1. lutetium germanide Lu3Ge4 (Cmcm, orthorhombic), r2SCAN structure, axes a < b < c: PBEsol average Fermi velocity 5.69 ×10⁵ m/s
2. strontium ruthenium arsenide SrRu2As2 (I4/mmm, tetragonal), r2SCAN structure: r2SCAN with spin–orbit coupling average Fermi velocity 5.52 ×10⁵ m/s
3. intermetallic ScAg4 (I4/m, tetragonal), r2SCAN structure: r2SCAN with spin–orbit coupling average Fermi velocity 6.42 ×10⁵ m/s
4. intermetallic Zr2Cu (C2/m, monoclinic), r2SCAN structure, axes b < c < a: PBEsol average Fermi velocity 2.78 ×10⁵ m/s
5. Chevrel-phase Mo3Te4, r2SCAN structure: HSE06 (remark: its Fermi surface is small, so slight doping could change this greatly; this method found a gap on its coarse mesh, which may be false) average Fermi velocity 2.70 ×10⁵ m/s
6. lutetium nickel silicide LuNiSi2 (Cmcm, orthorhombic), r2SCAN structure, axes a < c < b: HSE06 average Fermi velocity 8.36 ×10⁵ m/s
7. molybdenum osmium boride Mo2OsB2 (Pnnm, orthorhombic), r2SCAN structure, axes c < a < b: PBEsol average Fermi velocity 3.50 ×10⁵ m/s
8. BiRe2O6 (C2/c), r2SCAN structure, axes b < c < a: r2SCAN with spin–orbit coupling average Fermi velocity 2.95 ×10⁵ m/s